{"compound": "Al₈Cu₄Nd (1 0 0) surface", "space_group": "I4/mmm", "system": "a half layer of Al termination above Al and 4 Cu", "method": "r²SCAN", "work function [eV]": 4.51}
{"compound": "Sn₃Ca₃Sr₄N₂ (0 1 0) surface", "space_group": "Cmmm", "system": "N termination above SrCa", "method": "r²SCAN", "work function [eV]": 2.34}
{"compound": "Ti3Rh2Pt", "space_group": "Cmmm", "system": "(110) surface, ending in half a plane of Pt over Ti", "method": "r²SCAN", "work function [eV]": 4.12}
{"compound": "Mn4Co3", "space_group": "R-3", "system": "(11-20) surface, ending in MnCo over Co", "method": "r²SCAN", "work function [eV]": 4.19}
{"compound": "VAl10", "space_group": "Fd-3m", "system": "(100) surface, ending in 4 Al over Al", "method": "r²SCAN", "work function [eV]": 4.36}
{"compound": "ScSe₅ (0 1 0) surface", "space_group": "Cmcm", "system": "2 Se termination above ScSe", "method": "r²SCAN+rVV10", "work function [eV]": 5.75}
{"compound": "AuPdF₄ (0 1 0) surface", "space_group": "C2/c", "system": "a half layer of Au termination above 2 F", "method": "r²SCAN", "work function [eV]": 7.43}
{"compound": "YFe6Ga6", "space_group": "Immm", "system": "(011) surface, ending in 2 Fe over 2 Ga", "method": "r²SCAN", "work function [eV]": 3.98}
{"compound": "Ni₂CsF₆ (1 1 0) surface", "space_group": "Fd-3m", "system": "a half layer of F termination above CsNiF₂", "method": "r²SCAN", "work function [eV]": 6.61}
{"compound": "Pd₇Se₄ (0 1 0) surface", "space_group": "P2₁2₁2", "system": "Pd termination above PdSe₂", "method": "r²SCAN", "work function [eV]": 5.21}
{"compound": "Y2Co7", "space_group": "R-3m", "system": "(10-11) surface, ending in Y over Co", "method": "r²SCAN", "work function [eV]": 2.95}
{"compound": "InNb₅Ta₄ (0 0 1) surface", "space_group": "P4/mmm", "system": "Nb termination above Ta", "method": "r²SCAN", "work function [eV]": 3.53}
{"compound": "V3SiC", "space_group": "Cmcm", "system": "(010) surface, ending in 2 Si over 2 V", "method": "r²SCAN", "work function [eV]": 4.98}
{"compound": "Rh₂ErSi₂ (1 0 1) surface", "space_group": "I4/mmm", "system": "Er termination above Rh", "method": "r²SCAN", "work function [eV]": 2.81}
{"compound": "GaSc₂Ge (1 0 0) surface", "space_group": "Amm2", "system": "ScGa termination above ScGe", "method": "r²SCAN", "work function [eV]": 4.03}
{"compound": "Ti₃C₂O (1 0 -1) surface", "space_group": "C2/m", "system": "Ti₃C₂O termination above Ti₃C₂O", "method": "r²SCAN", "work function [eV]": 3.22}
{"compound": "PtYP (10-10) surface", "space_group": "P-6m2", "system": "Pt termination above Y", "method": "r²SCAN", "work function [eV]": 4.40}
{"compound": "Ga₃Co₅ (0 1 0) surface", "space_group": "Cmmm", "system": "Co₂Ga₂ termination above Co₃Ga", "method": "r²SCAN", "work function [eV]": 4.58}
{"compound": "Rh4In3Ga", "space_group": "P4/mmm", "system": "(001) surface, ending in half a plane of In over Rh and Ga", "method": "r²SCAN", "work function [eV]": 3.93}
{"compound": "NbZr₄C₅ (0 0 1) surface", "space_group": "I4/mmm", "system": "ZrC termination above ZrC and NbC", "method": "r²SCAN", "work function [eV]": 3.77}
{"compound": "Heusler ScPd2Sn", "space_group": "Fm-3m", "system": "(111) surface, ending in Pd over Sn", "method": "r²SCAN", "work function [eV]": 4.18}
{"compound": "Mo₆LaSe₄S₄ (0 1 0) surface", "space_group": "P1", "system": "Se termination above Mo", "method": "r²SCAN", "work function [eV]": 5.28}
{"compound": "Ge2Se3", "space_group": "R-3m", "system": "(01-15) surface, ending in Se over Ge2Se", "method": "r²SCAN+rVV10", "work function [eV]": 5.27}
{"compound": "B2 ScAl", "space_group": "Pm-3m", "system": "(111) surface, ending in Sc over Al", "method": "r²SCAN", "work function [eV]": 2.54}
{"compound": "AuLa (0 0 1) surface", "space_group": "Pnma", "system": "AuLa termination above AuLa", "method": "r²SCAN", "work function [eV]": 2.84}
{"compound": "Al₃ZnSr₂ (0 0 1) surface", "space_group": "Cm", "system": "Sr termination above Zn", "method": "r²SCAN", "work function [eV]": 2.21}
{"compound": "Zn₃Ru (1 0 1) surface", "space_group": "I4/mmm", "system": "Zn termination above Zn, Zn and Ru", "method": "r²SCAN", "work function [eV]": 3.99}
{"compound": "Mn₂₃C₆ (1 1 0) surface", "space_group": "Fm-3m", "system": "5 Mn termination above 2 C", "method": "r²SCAN", "work function [eV]": 3.71}
{"compound": "Hg₂Rb (1 0 1) surface", "space_group": "Imma", "system": "Rb termination above 2 Hg", "method": "r²SCAN", "work function [eV]": 1.86}
{"compound": "Mn2RuSi", "space_group": "F-43m", "system": "(111) surface, ending in half a plane of Mn over Si", "method": "r²SCAN", "work function [eV]": 3.71}
{"compound": "Cu₄Lu₃Si₄ (0 0 1) surface", "space_group": "Immm", "system": "Lu termination above 2 Cu", "method": "r²SCAN", "work function [eV]": 2.94}
{"compound": "ScAu2", "space_group": "I4/mmm", "system": "(101) surface, ending in Sc over Au", "method": "r²SCAN", "work function [eV]": 3.14}